SevenNet-l3i5 (machine-learned potential) gives TiMoN₂ in P3̄m1 an elastic constant C44 of 59.20 GPa.

PET-OMat-S (machine-learned potential) predicts that InGaAlSb3 in P3m1 has an elastic constant C44 of 20.45 GPa, a Poisson's ratio (Hill average) of 0.274, a Vickers hardness (empirical estimate) of 3.402 GPa, a longitudinal speed of sound in a polycrystal of 3.822 km/s, a transverse speed of sound in a polycrystal of 2.133 km/s and an elastic Debye temperature of 222.1 K.

DFT (PBE) gives HgZnSSe in P3m1 an elastic constant C44 of 17.20 GPa, a Poisson's ratio (Hill average) of 0.332, a longitudinal speed of sound in a polycrystal of 3.574 km/s, a transverse speed of sound in a polycrystal of 1.794 km/s and an elastic Debye temperature of 204.4 K.

DFT (PBEsol) gives TiWTe8 in P422 (remark: doubtful) an elastic constant C44 of 9.78 GPa, a Poisson's ratio (Hill average) of 0.274, a longitudinal speed of sound in a polycrystal of 3.073 km/s, a transverse speed of sound in a polycrystal of 1.716 km/s and an elastic Debye temperature of 187.2 K.

rigid-ion Morse (force field) predicts that CoNiTiSnO6 in R3 has an elastic constant C44 of 51.40 GPa, a highest zone-centre vibration of the computed cell of 772.5 cm⁻¹ and an energy of mixing from Ni2TiSnO6 and Co2TiSnO6 in the R3 structure of 0.313 meV/atom.

PET-OMat-S+D3(BJ) (machine-learned potential) gives Ga2TeS in P-6m2 an elastic constant C44 of 11.52 GPa and a Poisson's ratio (Hill average) of 0.202.

MACE-MPA-0 (machine-learned potential) predicts that PbAs₂O₆ in P3̄1m has an elastic constant C44 of 39.18 GPa, a Poisson's ratio (Hill average) of 0.284, a longitudinal speed of sound in a polycrystal of 5.268 km/s, a transverse speed of sound in a polycrystal of 2.894 km/s and an elastic Debye temperature of 405.1 K.

r2SCAN+D3(BJ) predicts that Si2CSn in I-42d has an elastic constant C44 of 104.0 GPa, a highest zone-centre vibration of the computed cell of 676.5 cm⁻¹, a Poisson's ratio (Hill average) of 0.224, a longitudinal speed of sound in a polycrystal of 6.981 km/s, a transverse speed of sound in a polycrystal of 4.165 km/s and an elastic Debye temperature of 536.3 K.

MACE-MPA-0 (machine-learned potential) gives ScInAl₂O₆ in R3 an elastic constant C44 of 92.41 GPa, a Poisson's ratio (Hill average) of 0.261, a longitudinal speed of sound in a polycrystal of 7.734 km/s, a transverse speed of sound in a polycrystal of 4.401 km/s and an elastic Debye temperature of 669.4 K.

MACE-MPA-0 (machine-learned potential) gives FeNiSn2 in P6/mmm an elastic constant C44 of 48.45 GPa and a highest zone-centre vibration of the computed cell of 228.0 cm⁻¹.

DFT-LDA gives InGaS₃ in R32 an elastic constant C44 of 21.91 GPa, a Poisson's ratio (Hill average) of 0.357, a longitudinal speed of sound in a polycrystal of 5.254 km/s, a transverse speed of sound in a polycrystal of 2.476 km/s and an elastic Debye temperature of 307.9 K.

BLYP gives Al₂NP in P3m1 (remark: doubtful) an elastic constant C44 of 56.54 GPa, a Poisson's ratio (Hill average) of 0.247, a Vickers hardness (empirical estimate) of 8.958 GPa, a longitudinal speed of sound in a polycrystal of 8.305 km/s, a transverse speed of sound in a polycrystal of 4.815 km/s and an elastic Debye temperature of 630.7 K.